Simulation summary

VASP (r2SCAN) run on Si:Al ([Al] = 1×10¹³ cm⁻³, strain ε = +0.6%) finished: binding energy = 37.5 meV, rms radius = 2.80 nm
DFT (r2SCAN) run on Fe15Ge13 (space group R-3m) finished: formation energy = -0.01 eV/atom
PBEsol against the same mixture run on Ba3PdO (space group Pnma, #62), compare: mixture finished: energy in PBEsol above the mixture of its competing phases = 34 meV per atom
DFT (r2SCAN) run on Gd3Pt4 (space group R-3, #148) finished: volume = 21.0 Å³/atom